We ran PET-MAD-S 1.6 (machine-learned potential) on tetragonal AsCuFSr(101) (P4/nmm, #129) (film thickness 11.0 Å) and found that its surface energy σ is 0.79 J m-2.